DFT results

When the (100) CoNi2Au3Sn6 surface [C2/m, #12] (19.0 Å film) is calculated with HSE03, the calculated band gap is 0.0 eV.
We ran PET-OMat-S (machine-learned potential) on Fe8Ni [I4/mmm, #139] and found that its bulk modulus is 139 GPa.
When the (100) Rh3GeBi2 surface [Cmc2_1, #36] (17.4 Å film) is calculated with GGA-PBEsol, the surface energy is 0.9 J/m2.
We ran LDA on Co substituting for Fe (site 1 of 2) in dhcp FeH [P63/mmc] (25% Co) and found that its density of states within about 0.4 eV of the Fermi level is 0.599 states/eV per atom, its spin polarisation near the Fermi level is -35.22 %, its net spin moment of the cell is 7.221 μB and its largest spin moment on one atom is 2.183 μB.
We ran PET-OMat-S (machine-learned potential) on a neutral vacant tin site (Va_Sn) (site 1 of 2) in RbKSn2Bi2 [P3m1, #156] (24-atom cell, from the pure elements) and found that its formation energy is 1.2 eV.
We ran HISS on CoNiPt2 [P-1] and found that its net magnetic moment is 0.9 μB/atom.
We ran PET-OMAD-S (machine-learned potential) on a neutral zirconium-on-aluminum antisite defect (Zr_Al) in Zr2AlC [R-3m, #166] (28-atom cell, from the pure elements) and found that its formation energy is 1.0 eV.
When the (10-10) In3PAs2 surface [P-3m1, #164] (6.8 Å film) is calculated with HSE (remark: doubtful: it includes the strain energy of another functional's geometry), the surface energy is 0.5 J/m2.